Calculations on the (100) surface of Ga2AlP2Sb (Imm2) (8.0 Å film) with PBEsol yield an ionization energy of 5.22 eV.
Calculations on Hf4Mn2Ir4NiPtAl4 (I-42m) with SevenNet-0 (machine-learned potential) yield a G_H of 12.10 GPa, a Young's modulus (Voigt–Reuss–Hill average) of 35.41 GPa, a highest zone-center phonon frequency of the computed cell of 277.6 cm⁻¹, a Hf2MnIr2NiAl2–Hf2MnIr2PtAl2 mixing energy (P-4m2 endmembers as reference) of 1.089 meV/atom, a Poisson's ratio (Voigt–Reuss–Hill average) of 0.464 and an aggregate compressional wave velocity V_P of 3.687 km s⁻¹.